Computed values

We ran MS-B86bl on PbBi<sub>2</sub>S<sub>4</sub> (Cmcm, no. 63) (remark: doubtful) and found that its hole effective mass (harmonic mean over directions) is 0.659 m_e.
When Hf2ZrPd4Ge2Si2 (Immm) is calculated with PBEsol, the density of states N(E) averaged over approximately E<sub>F</sub> ± 0.4 eV is 0.333 states/eV per atom, the VRH shear modulus G is 87.78 GPa, the VRH Young's modulus is 225.9 GPa, the Poisson's ratio (Hill) is 0.287, the polycrystalline P-wave velocity is 5.388 km s⁻¹ and the transverse acoustic velocity v<sub>T</sub> in polycrystalline form is 2.947 km s⁻¹.
When AlGaS<sub>2</sub>Te (Pmm2, no. 25) is calculated with HSE06, the volume per atom is 25.9 Å³ per atom.
When Au<sub>3</sub>AgBi<sub>2</sub>In<sub>2</sub> (Fmmm, no. 69) is calculated with r2SCAN (remark: doubtful: it includes the strain energy of another functional's geometry), the total-energy difference E − E(ordered Pmmm) is -23.45 meV/atom.